DFT results

| formula | system | functional | remark | result |
|---|---|---|---|---|
| regular bond between Si and O near the interface of HfO$_{2}$/SiO$_{2}$ on Si$_{0.75}$Ge$_{0.25}$(001) under strain to Si | 1.7 Å into the amorphous SiO2 from interface 1, the upper (001) face of Si0.75Ge0.25 against SiO2, total charge 0, reaction: among the atoms of Si-O + H2O, a step that breaks Hf-O and O-H and forms O-H and Si-O | HISS | one path at one site in one model; an end point may not be fully relaxed; not checked against measurements | energy of the initial state relative to the neutral site alone and H2O in the gas -1.59 eV; energy of the final state relative to the neutral site alone and H2O in the gas 0.94 eV |
| O vacancy (V_O) near the interface in Al-doped HfO$_{2}$ on SiO$_{2}$ on Si(001) | 0.8 Å into the amorphous SiO2 from interface 2, the first interface of SiO2 with HfO2, total charge 0, reaction: Si-Si + H2O → Si-OH + H-Si | DFT (r2SCAN) | one path at one site in one model; an end point may not be fully relaxed; not checked against measurements | energy of the initial state relative to the neutral site alone and H2O in the gas 0.07 eV; energy of the transition state relative to the neutral site alone and H2O in the gas 1.63 eV; energy of the final state relative to the neutral site alone and H2O in the gas -1.23 eV |
| an O vacancy near the interface of SiO2 on the polar faces of Al0.25Ga0.75N | 1.1 Å into the amorphous SiO2 from interface 2, the N face, (000-1), of Al0.25Ga0.75N against SiO2, total charge 0, reaction: Si-Si + H2O → Si-OH + H-Si | RPBE | one path at one site in one model; the bonds that change differ from those named; an end point may not be fully relaxed; the reactants have a lower arrangement; not checked against measurements | energy of the initial state relative to the neutral site alone and H2O in the gas 0.19 eV |
| regular Si-N bond at the nitrogen-treated SiO$_{2}$/4H-SiC interface, polar faces | 1.2 Å into the 4H-SiC from interface 2, the C face, (000-1), of 4H-SiC against nitrided SiO2, total charge 0, reaction: among the atoms of Si-N + H2O, a step that breaks O-H and forms N-H and Si-O | hybrid DFT (HSE06) | one path at one site in one model; not checked against measurements | energy of the initial state relative to the neutral site alone and H2O in the gas 1.15 eV; energy of the final state relative to the neutral site alone and H2O in the gas 1.24 eV |